formula  space group  method  remark  highest-frequency Γ mode without LO–TO splitting [cm-1]
Pb4CdTe5  C2/m  MACE-MPA-0 (machine-learned potential)  without LO-TO splitting  133
CsNaPo  P4/nmm  DFT-PBEsol  without LO-TO splitting  166
Sc8FeCu2  C2/m  DFT-PBEsol  without LO-TO splitting  272
PtCu2Al  F-43m  EAM (force field)  without LO-TO splitting  287